First-principles data

luzonite Ga3AlAs4, tantalum substitutional on aluminum (Ta_Al), alloy with an ordered atomic arrangement / r2SCAN with HSE06 band edges / maximum stable charge state, q_max 2 e / lowest thermodynamically stable charge state 0.00 e